First-principles data

| crystal | symmetry | case | theory | remark | result |
|---|---|---|---|---|---|
| (101) face of alpha-cristobalite SiO2 with 2.4 O-bound trimethylsilyl groups and 2.4 OH groups per square nanometre | - | C atom (in CH2O2; bonded to H and 2 O, and to C of the surface) of reacted HCOOH (turned into C2H5O2 (with CH3 from the slab, on Si)), θ = 0.61 nm⁻² | r2SCAN+rVV10 | one of several forms of this termination; other products may be lower | C–H bond length 1.10 angstrom; minimum bond distance r_min(C–O) 1.40 angstrom; longest C–O bond length 1.44 angstrom; d(C_ads–C_surf) 1.51 angstrom; vertical position with respect to the top non-H surface atom prior to adsorption -0.7 angstrom |
| gas-phase ion-pair formation e⁻ + Si(OMe)2 → Si(OMe)⁺ + OCH3⁻ + e⁻ | - | - | CCSD(T)//ωB97X-D3(BJ) | not checked against measurements | thermodynamic threshold (T = 0 K) 9.50 eV |
| SiO2 on Si(110) | - | Si dangling bond (backed by three Si, a centre of the Pb family) near the interface, 1.0 Å from interface 1 on the Si side | HSE06 hybrid DFT | one site in one model; this method failed its lab check | defect effective U parameter centered on charge state 0 0.85 eV |
| gas-phase reaction Hf(OMe)4(NH2Me) → Hf(OMe)4 + MeNH2 | - | - | ωB97M-V//PBE0-D3(BJ) | not checked against measurements | bond strength as the dissociation enthalpy at T = 298 K 71.3 kJ mol⁻¹; ΔG (298 K, 1 bar) 28 kJ mol⁻¹; ΔG (500 K, 1 bar) -1 kJ mol⁻¹; ΔG (700 K, 1 bar) -30 kJ mol⁻¹ |
| gaseous NbCl5(PH3) | - | name: pentachloro(phosphine)niobium | B2GP-PLYP-D3(BJ)//ωB97X-D3(BJ) | not checked against measurements | ionisation energy (vertical) 10.29 eV; electron affinity at the fixed neutral geometry 2.48 eV; adiabatic electron affinity 2.86 eV; vertical detachment energy of the anion 3.10 eV |
| 2H-MoTe2 | P63/mmc | interstitial Al, with the pure elements as reservoirs | r2SCAN+rVV10 with HSE06 band edges | a lower state may be missing; not checked against measurements | defect formation enthalpy with the Fermi energy at midgap 1.71 eV; ground-state defect charge for E_F − E_V = E_g/2 1 e |
| GaMe3 adsorbed on bare α-Al2O3(0001) | - | molecular adsorbate, areal density 0.73 nm⁻² | r2SCAN+rVV10 | at best metastable, as a reacted form is lower in r2SCAN+rVV10 | deformation energy of the surface 0.83 eV; adsorbate distortion energy 1.26 eV; adsorbate-surface interaction energy E_int at the adsorbed geometry -3.89 eV; nonlocal dispersion contribution to the adsorption energy -0.46 eV |
| TiN(001)–monoclinic HfO2(010)–TiN(001) sandwich structure | - | O atom (bonded to 1 Ti at 2.25 Å and 4 Hf at 2.27 to 2.50 Å; 2.2 Å into the monoclinic HfO2(010) from the electrode's outer plane) in a stack | r2SCAN ΔSCF | atoms' shifts narrowly missed their lab check; one small model of the interface; the stack has a lower, rebuilt form; the shift's zero is unsure by a few tenths of an eV | ΔE_B(O 1s) relative to the m-HfO2(010) average taken 3–5.5 Å from the metal electrode 0.09 eV |
| gas-phase dissociation Ta(NtBu)(OH)2⁺ → Ta(OH)2⁺ + NtBu | - | - | ωB97M-V//ωB97X-D3(BJ) | not checked against measurements; a ground state's spin is unsure | ΔE of dissociation at 0 K 5.71 eV |
| TaSi2 | P6222 | Na on Ta's site | r2SCAN meta-GGA | - | q_Bader(Na) 0.76 e; magnetic moment on the Na atom 0.0 Bohr magnetons; defect relaxation volume 4.9 Å^3; minimum Na-Si distance 2.61 angstrom; minimum Na-Ta distance 3.25 angstrom |
| a Si dangling bond (backed by two C and one N) near the interface of nitrided SiO2 on 4H-SiC(11-20) | - | 0.6 Å into the 4H-SiC from interface 1, total charge 0, reaction: Si-F + H2O → Si-OH + HF | r2SCAN+rVV10 | one path at one site in one model; an end point may not be fully relaxed; the reactants have a lower arrangement; not checked against measurements | barrier for the forward reaction 1.12 eV; total-energy change from initial to final state 0.71 eV |
| splitting of adsorbed SiH2Br into adsorbed SiHBr and one hydrogen adatom on the silicon-terminated (210) face of TiSi (axis lengths b < c < a) | - | - | rev-vdW-DF2 | not checked against measurements | reaction energy for separately adsorbed reactants and products 0.06 eV |
| dangling bond on an N atom bonded to two Si and one Ga, near Si3N4/polar-Al0.25Ga0.75N interfaces | - | 1.1 Å into the amorphous Si3N4 from interface 1, the metal face, (0001), of Al0.25Ga0.75N against Si3N4, total charge 0, reaction: N• + H2 → N-H + H | RPBE | one path at one site in one model; the released atom ends up bonded, not free; more than one step, with one saddle converged; not checked against measurements | barrier for the forward reaction 0.20 eV; reverse activation energy 1.85 eV |
| dissociation of adsorbed CH3C(CH)O into adsorbed CH3C(C)O and H on Cu(111) | - | - | harmonic transition-state theory on rev-vdW-DF2 | this method missed its lab check on barriers | log10 of the forward rate coefficient in s⁻¹ at 200 °C -0.7; log10 of the forward rate coefficient in s⁻¹ at 300 °C 1.8; log10 of the forward rate coefficient in s⁻¹ at 400 °C 3.5; 300 °C reverse rate constant per site at unit coverages, log10(k/s⁻¹) 8.0 |
| the reaction Rh(cod)(Cp)* → Rh(Cp)* + cod* on Rh(111) precovered with 3.8 NH per nm² | - | 1.57 nm² cell, cod: 1,5-cyclooctadiene | harmonic transition-state theory on RPBE//rev-vdW-DF2 | DFT didn't follow the whole path; may be too fast, as any rise to the separated fragments isn't counted; the reactant is unbound in this method, so this means little | log10 of the forward rate coefficient in s⁻¹ at 200 °C -13.6; log10 of the forward rate coefficient in s⁻¹ at 300 °C -8.8; log10 of the forward rate coefficient in s⁻¹ at 400 °C -5.5 |
| Al6Re | Cmcm, no. 63 | randomly distributed substitutional Re on Al sites, Al-site fraction 7%, overall site fraction 6.1/100 | DFT (PBEsol) | the perfect host distorts too; many defects may have changed form on relaxing | root mean square deviation (RMSD) of atomic positions from the lattice sites 0.22 angstrom; largest principal strain against the perfect crystal at equal volume (in any cell, uncertain by up to 2 points) 1.5 % |
| gas-phase dissociative attachment (e + Sn(SH)4 → SH⁻ + Sn(SH)3) | - | - | CCSD(T)//ωB97X-D3(BJ) | not checked against measurements | thermodynamic threshold (T = 0 K) 0.66 eV |
| Si-O bond breaking by NH2O⁻ in the water-solvated Si(CH3)(OH)2-OSiH3 cluster model of a low-permittivity organosilicate | - | microsolvated by 3 extra waters, 1 mol/L etchant, associative route | PBE0-D3(BJ)/SMD//B3LYP-D4 | this method missed its lab check; the change with temperature is unreliable | base-10 logarithm of the per-bond Eyring rate in s⁻¹ at 80 °C and an etchant concentration of 1 mol L⁻¹ 3.0 |
| amorphous HfO2 with a surface OH density of 6.7 nm⁻² | - | N atom (bonded to 2 C, and to Hf of the surface) of intact adsorbed pyridine, θ = 0.84 nm⁻² | PBEsol ΔSCF on r2SCAN+rVV10 geometries | its lab check passed, but had no case like this; one small patch, and a learned potential made the glass | N 1s binding energy (referenced to the vacuum level of the adsorbate-free surface, calibrated to one measured line) 404.27 eV |
| the gas-phase dissociation GaF3(py)⁺ (in loosely held pieces) → GaF2(py) + F⁺ | - | py: pyridine | ωB97M-V//ωB97X-D3(BJ) | not checked against measurements | ΔE of dissociation at 0 K 12.51 eV |
| molybdenum tetraphosphide (MoP4) | C2/c, no. 15 | crystal structure from r2SCAN, cell edges a, c, b in order of increasing length | r2SCAN with spin–orbit coupling | its Fermi surface is small, so slight doping could change this greatly | average Fermi velocity 3.34 ×10⁵ m/s |
| amorphous In-Zn oxide (In:Zn = 1:5) | - | O atom (bonded to 4 Zn; 3.19 Å from the defect) at an O vacancy (charge +2; the missing O was bonded to 4 Zn; nearest metals Zn at 1.9 Å, Zn at 2.0 Å, Zn at 2.1 Å, Zn at 2.5 Å and Zn at 2.9 Å) | HSE06 on r2SCAN geometries | such values missed their lab check; a learned potential made the glass | ¹⁷O quadrupole coupling C_Q (eQV_zz/h) -3.24 MHz |
| amorphous 4:2:3 indium-gallium-zinc oxide | - | O atom (bonded to 2 In, 1 Ga and 1 Zn; 3.38 Å from the defect) at an O vacancy holding one H (charge +1; as H on metal; the missing O was bonded to 3 In; nearest metals In at 2.1 Å, In at 2.2 Å, In at 2.4 Å, In at 3.1 Å and In at 3.2 Å) | LAK on r2SCAN geometries | such values missed their lab check; a learned potential made the glass; the sign means little, as η is near 1 | ¹⁷O quadrupole coupling C_Q (eQV_zz/h) -2.02 MHz |
| gas-phase fragmentation [Rh(NH3)]⁺ → Rh⁺ + NH3 | - | - | ωB97M-V//ωB97X-D3(BJ) | not checked against measurements; an atom's spin-orbit lowering may be too small | ΔE of dissociation at 0 K 2.15 eV |